DFT results

Zr5ZnSn3 (No. 193), Ag dopant on a Zn site, 1 of 4 replaced by r2SCAN+SOC -> D(E) averaged from about 0.4 eV below to about 0.4 eV above E_F 0.691 states/eV per atom
RuCo3Ni3Zn (No. 42) by DFT-PBEsol -> heat of formation 0.04 eV atom⁻¹
LaYS3 (P21/m), As substituting for S (5-fold site), 1 in 24 by r2SCAN0 -> calculated widest band gap in the vicinity of the Fermi level 2.247 eV, calculated HOMO-LUMO gap 2.247 eV, total magnetic moment per cell 1 μB, max. atomic spin moment m_s 0.509 μB
IrPt2, (10-10) film, ~12 Å thick ({211} of the parent cubic lattice), outermost Pt replaced by Ni by DFT-PBEsol -> work function φ 5.18 eV
In2SiO5 (No. 2), neutral O monovacancy (site 9 of 10), 32-atom supercell, referenced to the pure elements by DFT (r2SCAN) -> E_form 5.46 eV
MgIn5O8 (No. 216) by AM05 (remark: doubtful: it includes the strain energy of another functional's geometry) -> heat of formation -1.66 eV atom⁻¹
Ca4MgCdP2As2 (No. 8) by hybrid DFT (HSE06) (remark: doubtful: it includes the strain energy of another functional's geometry) -> heat of formation -1.10 eV atom⁻¹
NaAcPb2Se4 (No. 119) by DFT-PBEsol -> heat of formation -1.11 eV atom⁻¹
In2SnTeO8 (Cmmm), (010) surface, 10.5 Å film by r2SCAN+D3(BJ) -> conduction band minimum below the vacuum level 5.96 eV
SrCaRuCuZn6 (Cm) by hybrid DFT (HSE06) -> D(E) averaged from about 0.4 eV below to about 0.4 eV above E_F 0.353 states/eV per atom
Mg2Ac4Ni2O11N (P4/mmm), middle pair by PET-OMat-S (machine-learned potential) (remark: doubtful: the cell's symmetry or starting geometry may have kept it from a lower structure) -> pair association energy (negative favors association) 0.178 eV
Cs2AgCoI6 (No. 164) by hybrid DFT (HSE06) -> ρ_calc 4.683 g/cm3, average nearest-neighbor distance 2.954 Å, length of lattice vector a 8.145 Å, unit cell dimension c 7.369 Å, mean shortest distance from I to any other atom 2.646 Å
RbTlS2O8 (No. 155), vanadium dopant on a S site, 1 of 8 replaced by DFT (r2SCAN) -> total magnetic moment per cell 1 μB, max. atomic spin moment m_s 0.246 μB
NbWMn4 (P-3m1), (10-10) surface, 12.2 Å film by DFT-PBEsol (remark: doubtful: the cells may be in different spin or electronic states, so their differences needn't come from the stated change) -> average nearest-neighbor distance 2.393 Å, slab thickness between the outermost nuclei 10.83 Å, shortest nearest-neighbor distance 2.148 Å
Zn3Se2Te (No. 119), S dopant on a Se site, 1 of 10 replaced by MACE-MPA-0 (machine-learned potential) -> energy of substitution -0.05 eV
Ta3Nb2V2N7 (No. 156), Bi dopant on a Ta site (site 3 of 3), 16.7% Bi doping by DFT (r2SCAN) -> length of lattice vector a 2.923 Å, unit cell dimension c 20.04 Å, mean dopant–neighbour distance over the 6 closest atoms 2.665 Å, volume change per atom 3.714 %
CsNaTiO3 (Cmcm), S substituting for O (6-fold site), 1 in 18 by hybrid DFT (HSE06) -> length of lattice vector a 5.983 Å, lattice constant b 13.09 Å, unit cell dimension c 5.562 Å, average distance from the dopant site to its nearest neighbor 2.281 Å, volume change per atom 13.77 %
AgCu3In (No. 2), neutral Cu monovacancy (site 1 of 4), calculated in a cell of 30 atoms by SG4 -> D(E) averaged from about 0.4 eV below to about 0.4 eV above E_F 0.310 states/eV per atom
FeSi (Pm-3m), Pt substituting for Fe, 1 in 16 by DFT-PBEsol -> energy of substitution 1.91 eV
Nb2MoAlC2 (No. 156), neutral Al monovacancy (next to 6 Al and 6 Nb), calculated in a cell of 48 atoms by hybrid DFT (HSE06) -> D(E) averaged from about 0.4 eV below to about 0.4 eV above E_F 0.333 states/eV per atom
Sr2Ir4GeSb3 (No. 115), neutral Sb monovacancy (4-fold site), 30-atom supercell, referenced to the pure elements by r2SCAN+SOC (remark: doubtful: it includes the strain energy of another functional's geometry) -> E_form 1.79 eV
Ga6Te5Se, Sn dopant on a Ga site (site 2 of 6) in a sheet, 1 of 18 replaced by DFT-PBEsol (remark: doubtful) -> work function φ 4.15 eV
MnP-type vanadium monosulfide (010) surface, 7.9 Å thick by DFT (r2SCAN) -> surface energy γ 1.25 J/m2
rock-salt NbC (Fm-3m), Ce substituting for Nb, 1 in 16 by MACE-MPA-0 (machine-learned potential) -> energy of substitution 1.13 eV
BiSF (No. 186), neutral F monovacancy, calculated in a cell of 24 atoms by DFT (LDA) -> calculated widest band gap in the vicinity of the Fermi level 0.617 eV, calculated HOMO-LUMO gap 0.000 eV
VMnAl2 (110) surface (No. 216), 12.4 Å thick by SevenNet-0 (machine-learned potential) -> surface energy γ 1.60 J/m2
FeHfF6 (Fm-3m) by DFT-PBEsol -> D(E) averaged from about 0.4 eV below to about 0.4 eV above E_F 0.510 states/eV per atom, spin polarisation of the electronic states near the Fermi level -100 %, max. atomic spin moment m_s 3.431 μB
Nb5Ir4Pd (No. 123) by hybrid DFT (HSE06) (remark: doubtful: it includes the strain energy of another functional's geometry) -> heat of formation -0.61 eV atom⁻¹
SbN2F5 (No. 71), As dopant on a N site, 1 of 8 replaced by MACE-MPA-0+D3(BJ) (machine-learned potential) -> energy of substitution 2.36 eV
TaCo4Al5 (110) surface (No. 123), 8.0 Å thick by vdW-DF-cx -> D(E) averaged from about 0.2 eV below to about 0.2 eV above E_F 0.706 states/eV per atom
Y2CF2 (11-20) surface (No. 164), 7.3 Å thick by hybrid DFT (HSE06) -> surface energy γ 1.47 J/m2
Ni3Fe (No. 8), neutral interstitial O atom, calculated in a cell of 32 atoms by r2SCAN+rVV10 -> D(E) averaged from about 0.4 eV below to about 0.4 eV above E_F 0.853 states/eV per atom, spin polarisation of the electronic states near the Fermi level -66.35 %, total magnetic moment per cell 40.89 μB, max. atomic spin moment m_s 3.072 μB